Calculated properties

Crystal & Symmetry & Case & Method & Remark & Result \\
\hline
first transition state in the aqueous cleavage of the Si-O bond of SiF3-OPO(OH)2 (a cluster model of phosphosilicate glass) by water (helped by H3PO4) & - & 3 further explicit waters, etchant at 1 mol/L, associative path; at this point: Si-O forms & ωB97M-V/SMD//B3LYP-D4 & - & Si-O Wiberg bond order (bond to the leaving group) 0.71; intrinsic atomic orbital charge on the central Si 2.10 e; intrinsic atomic orbital charge on the leaving O -0.97 e; Si-O Wiberg bond order (forming bond) 0.20 \\
anatase O$_{2}$Ti & I4$_{1}$/amd & ruthenium-on-titanium substitution (Ru$_{Ti}$) & G0W0 from r2SCAN + r2SCAN relaxation energies & less sure for a partly filled d or f shell; the host's gap is unsure; not converged with the cell's size; not checked against measurements & transition level above valence band (+4/+3) 0.41 eV \\
amorphous InGaZnO$_{4}$ (a-InGaZnO$_{4}$) & - & Zn atom (bonded to 4 O; 3.39 Å from the defect) at an O vacancy holding one H (charge +1; as H on metal; the missing O was bonded to 1 In, 1 Ga and 2 Zn; nearest metals Ga at 2.0 Å, Zn at 2.2 Å, Zn at 2.4 Å, In at 3.0 Å and Ga at 3.1 Å) & LAK on r2SCAN geometries & such values missed their lab check; a learned potential made the glass; the sign means little, as η is near 1 & quadrupole coupling C_Q of ⁶⁷Zn 28.1 MHz \\
AlCu$_{3}$ & Pmmn & Al_Cu–V_Cu defect complex, a < b setting & PBEsol & the same calculation in r2SCAN missed its lab check on diffusion in compounds & effective formation energy (stoichiometric crystal at 300 °C) 1.36 eV \\
face-centered cubic Au & - & substitutional copper atom complexed with a monovacancy (Cu$_{Au}$–V$_{Au}$), at the lowest point of the migration energy curve & PBEsol & a rival form or path lies close; this method missed its lab check & relaxation volume -11.5 Å³ \\
($\bar{1}$11)-oriented monoclinic HfO$_{2}$ after surface hydroxylation (2.3 × 10¹⁴ terminal and 2.3 × 10¹⁴ bridging OH groups/cm²) & - & F atom (bonded to Hf; one of 2 alike) of intact adsorbed HfF4, 0.76 nm⁻² coverage & r2SCAN+rVV10 & - & bond length F-Hf 1.91 Å; height above the adsorbate-free surface's top heavy atom 1.9 Å \\
an O vacancy near the interface of amorphous SiO2 on amorphous InGaZnO4 & - & 3.1 Å into the amorphous InGaZnO4 from interface 2, total charge 0, reaction: the O vacancy + H2 → 2 H on its cations & RPBE & one path at one site in one model; an end point may not be fully relaxed; the path dips below its start; the path dips below its end; the reactants have a lower arrangement; not checked against measurements & reaction energy (final less initial state) -0.69 eV \\
gas-phase reaction BMe2(NHiPr) → BMe2 + NHiPr & - & - & PBE0-D3(BJ) & not checked against measurements & bond dissociation enthalpy at 298 K 531.3 kJ/mol; reaction entropy at 298 K and 1 bar 202 J/(mol K) \\
an isolated pair of neutral Ar and Sn atoms & - & lowest electronic state found, relative to the separate atoms & scalar-relativistic ωB97M-V & not checked against measurements & interaction energy (2 Å apart) 3.651 eV; interaction energy (2.2 Å apart) 1.704 eV; interaction energy (2.4 Å apart) 0.761 eV; interaction energy (2.6 Å apart) 0.305 eV; interaction energy (2.8 Å apart) 0.091 eV; interaction energy (3 Å apart) -0.003 eV \\
the gas-phase reaction VBr3 → VBr2 + Br & - & - & r2SCAN-D4//PBE0-D3(BJ) & the program warned about an electronic state & bond dissociation enthalpy at 298 K 304.0 kJ/mol \\
the aqueous cleavage of the Si-H bond of SiH(SiH3)2-H (a cluster model of silicon) by F⁻ & - & 4 further explicit waters, etchant at 1 mol/L, associative path & LC-ωPBE-D3(BJ)/SMD//B3LYP-D4 & this method missed its lab check & Gibbs energy barrier at 25 °C (largest rise from the reactants or any minimum reached first) 115.6 kJ/mol; log10 of the Eyring rate per bond in s⁻¹ (25 °C, 1 mol/L of etchant) -7.5 \\
the gas-phase ion-pair formation e⁻ + CHF2CF2CHF2 → CHF2CFCHF2⁺ + F⁻ + e⁻ & - & parent molecule: 1,1,2,2,3,3-hexafluoropropane & r2SCAN-D4//ωB97X-D3(BJ) & not checked against measurements & thermochemical threshold energy at 0 K 11.04 eV \\
B$_{2}$Co$_{3}$Hf & P6/mmm & r2SCAN-optimized geometry & PBEsol & the lattice has imaginary phonons at 295 K in one or more functionals & mean Fermi velocity 4.71 ×10⁵ m/s \\
adsorbate-free Mo(110) & - & F atom (bonded to B, and to Mo of the surface; one of 3 alike) of intact adsorbed BF3, 0.89 nm⁻² coverage & r2SCAN ΔSCF on r2SCAN+rVV10 geometries & not checked against measurements & core-level F 1s binding-energy shift (relative to F bonded to B in gaseous BF3, after adding the adsorbate-free surface's work function) -4.05 eV; initial-state part of the F 1s shift (relative to F bonded to B in gaseous BF3, after adding the adsorbate-free surface's work function) -0.13 eV; final-state (screening) part of the F 1s shift (relative to F bonded to B in gaseous BF3, after adding the adsorbate-free surface's work function) -3.92 eV \\
gas-phase abstraction Pt(CH3)2(cod) + Cl → Pt(CH2)(CH3)(cod) + HCl & - & cod: 1,5-cyclooctadiene & r2SCAN-D4//ωB97X-D3(BJ) & the same calculation in ωB97M-V missed its lab check on transition metals' reaction enthalpies & reaction enthalpy at 298 K -44.3 kJ/mol \\
one H2 molecule on free-standing monolayer h-BN with a single B vacancy & - & - & r2SCAN+rVV10 & r2SCAN+rVV10 missed its lab check on the few such cases measured; one such state, which may not be the lowest & energy relative to the free gas (dissociated and chemisorbed) -5.29 eV \\
Nb2Be17 & R-3m & r2SCAN structure & r2SCAN & - & ballistic conductance per area (across the (0001) plane) 0.516 ×10¹⁵ S/m²; ballistic conductance per area (across the (10-10) plane) 0.483 ×10¹⁵ S/m²; ballistic conductance per area (across the (11-20) plane) 0.481 ×10¹⁵ S/m²; ballistic conductance per area (across the (10-11) plane) 0.500 ×10¹⁵ S/m² \\
thallium-doped SiGe (F-43m) with a dopant concentration of 7.3×10²⁰ atoms/cm³ (3.12% of the germanium replaced) & - & non-SOC calculation, ordered alloy host at its undoped r2SCAN lattice constants, periodic neutral impurity array & HSE06 on r2SCAN geometries & not checked against measurements & energy of the conduction valley at L relative to the band edge (undoped host) 0.427 eV; change on doping in the energy of the conduction valley at L relative to the band edge 0.011 eV \\
slab model of the monoclinic ZrO$_{2}$ (111) surface (P21/c, free-standing, 8 cation layers) & - & after in-plane lattice relaxation, areas referred to the as-cut slab, bare surfaces & r2SCAN+rVV10 & not checked against measurements & mean bond length in cation layer 1 (counted from the surface, mean of both faces) 2.112 Å; mean bond length in cation layer 2 (counted from the surface, mean of both faces) 2.134 Å; mean bond length in cation layer 3 (counted from the surface, mean of both faces) 2.135 Å; mean bond length in cation layer 4 (counted from the surface, mean of both faces) 2.136 Å \\
wurtzite AlN with La on 16.7% of the cation sites & - & (0001) film at +1% biaxial strain, one quasi-random Al40La8N48 cell & r2SCAN+rVV10 & not checked against measurements & lattice constant a 3.278 Å; lattice constant c 5.156 Å \\
silicon-rich hydrogenated amorphous silicon nitride (SiN:H) with 13% H (modelled as Si52N56H16) & - & reaction Si-N + HF → Si-F + H-N of one molecule with one Si-N bond, at one 1.75 Å bond picked as typical, with the attacked Si bonded to 4 N, and the leaving N to 3 Si at angles of 118° and 127° to the bond & transition-state theory on r2SCAN+rVV10 & not checked against measurements; the glass is a bond-switching model; the attacked bond doesn't fully break; a higher saddle may lie on the way; no tunnelling or back reaction & log10 of the prefactor in s⁻¹ (including the zero-point term, 25 °C) 12.0; log10 of the rate constant in s⁻¹ (once the molecule is beside the bond, 400 °C) -0.3; log10 of the rate per bond in s⁻¹ (in equilibrium with the gas at 1 bar, 400 °C) -2.7; log10 of the prefactor in s⁻¹ (including the zero-point term, 400 °C) 11.9; log10 of the rate constant in s⁻¹ (once the molecule is beside the bond, 900 °C) 4.9; log10 of the rate per bond in s⁻¹ (in equilibrium with the gas at 1 bar, 900 °C) 0.7 \\
gas-phase dissociative electron attachment e⁻ + GaMeBr2 → GaMeBr⁻ + Br & - & - & B2GP-PLYP-D3(BJ)//ωB97X-D3(BJ) & not checked against measurements & thermochemical threshold energy at 0 K 1.86 eV \\
outward diffusion of H at the Sc-terminated ScSi(010) surface & - & axes c < a < b, 1.7 H atoms/nm², from its most stable site 2.15 to 4.3 Å deep to that up to 2.15 Å deep, no tunneling & RPBE + harmonic transition-state theory on rescaled rev-vdW-DF2 geometries and vibrations & not checked against measurements; run without spin, though it may be magnetic & log10 of the rate constant in s⁻¹ (200 °C) 3.5; log10 of the rate constant in s⁻¹ (300 °C) 5.1; log10 of the rate constant in s⁻¹ (400 °C) 6.3 \\
gaseous PbCl3 & - & - & ωB97M-V//PBE0-D3(BJ) & - & ground-state spin multiplicity 2 \\
one Li atom on free-standing monolayer 1H-WSe2 with two neighbouring Se vacancies in the upper face & - & where it lands from above, in a periodic sheet of 79 atoms & r2SCAN+rVV10 & - & highest filled level relative to the vacuum (on the atom's side) -4.54 eV; lowest empty level relative to the vacuum (on the atom's side) -3.99 eV \\
H/Si(110) (H-capped everywhere but the reacting site) & - & band of the umbrella of SiH3 bonded to Si (one mode per cell) at the reacting site before the step SiH3* → SiH* + H2(g) (at two bonded surface atoms (Si-SiH3 and Si-H)), supercell cross-section 1.3 nm² & rev-vdW-DF2 & - & harmonic wavenumber 840 cm-1 \\
OH-terminated amorphous SiO$_{2}$ (4.1 OH nm⁻²) & - & reaction O-H* + MoO2Cl2 → O-MoO2Cl* + HCl at a full inhibitor layer of (dimethylamino)trimethylsilane (bound by SiMe3(NMe2) + H* → SiC3H9* + C2H7N; 2.8 per nm²), 1.45 nm² supercell, gas pressure 10 Pa & transition-state theory on ωB97M-V//r2SCAN+rVV10 & not checked against measurements; one patch of a glass that a learned potential made; the slab has a lower form; with estimated vibrations & log10 of the net rate per site in s⁻¹, ignoring competing reactions (250 °C) -7.4; log10 of the net rate per site in s⁻¹, ignoring competing reactions (400 °C) -6.0; log10 of the net rate per site in s⁻¹, ignoring competing reactions (550 °C) -5.1 \\
Si-O bond breaking by NH$_{2}$O⁻(aq) in SiO$_{2}$ modeled as a Si(OH)F$_{2}$-OSiH$_{3}$ cluster & - & 3 additional explicit H₂O, etchant at 1 mol L⁻¹, associative reaction path & PBE0-D3(BJ)/SMD//B3LYP-D4 & this method missed its lab check & Gibbs energy barrier at 25 °C (largest rise from the reactants or any minimum reached first) 70.0 kJ/mol; log10 of the Eyring rate per bond in s⁻¹ (25 °C, 1 mol/L of etchant) 0.5 \\
the gas-phase reaction La(nPr)3 → LaH(nPr)2 + propene & - & - & transition-state theory on ωB97M-V//PBE0-D3(BJ) & not checked against measurements; the saddle lies below the separated products & log10 of the high-pressure rate constant in s⁻¹ (200 °C) 5.2; log10 of the high-pressure rate constant in s⁻¹ (300 °C) 6.7; log10 of the high-pressure rate constant in s⁻¹ (400 °C) 7.8 \\
the reaction SiCl2* → SiCl* + Cl* on Si-terminated PtSi(011) (axes b < a < c) & - & - & r2SCAN+rVV10//rev-vdW-DF2 & the same calculation in rev-vdW-DF2 missed its lab check & activation barrier from the adsorbed reactant 0.35 eV; energy of the transition state relative to the gas-phase reactant -2.08 eV \\
the aqueous cleavage of the Ge-H bond of GeH(GeH3)2-H (a cluster model of germanium) by OH⁻ with N(CH3)4⁺ & - & 3 further explicit waters, etchant at 1 mol/L, its parts already together, direct path with no adduct & ωB97M-V/SMD//B3LYP-D4 & this method missed its lab check; no saddle was found, so a constrained structure stands in for it & Gibbs energy of the first transition state relative to the separated reactants (Ge-O forms and Ge-H breaks, 25 °C) 109.5 kJ/mol \\
amorphous In$_{2}$O$_{3}$ (a-In$_{2}$O$_{3}$) & - & In atom (bonded to 5 O at 2.03 to 2.45 Å), pristine, quenched model 2 & LAK on r2SCAN geometries & such values missed their lab check, which had only other elements; a learned potential made the glass & quadrupole coupling C_Q of ¹¹⁵In -192 MHz \\